Simulation summary

Q: What does r²SCAN+rVV10 give for MoCl5 adsorbed on bare In0.5Ga0.5As(110) (coverage 0.69 per nm², intact) (remark: partly dissociated, with a bond stretched by over 18%; the alloy is an ordered stand-in)?
A: The shortest bond from adsorbate Cl to surface In is 2.68 Å, the shortest bond from adsorbate Mo to surface As is 2.54 Å, the shortest bond from adsorbate Cl to surface Ga is 2.35 Å and the largest change in Mo-Cl bond length on adsorption is 0.421 Å.